Simulation summary

Formula & Case & Method & Remark & Result \\
\hline
gaseous Nb(NtBu)H2⁺ & triplet, rearranged, cation of: (tert-butylimido)dihydridoniobium & ωB97X-D3(BJ) & a ground state's spin is unsure & Hirshfeld charge on the Nb atom 0.87 e; Hirshfeld spin population on the Nb atom 1.88 \\
gaseous NbF2Cl3 & name: trichlorodifluoroniobium & ωB97X-D3(BJ) & - & Hirshfeld charge on the Nb atom 0.87 e; Hirshfeld charge on each F atom -0.24 e; Hirshfeld charge on each Cl atom -0.13 e \\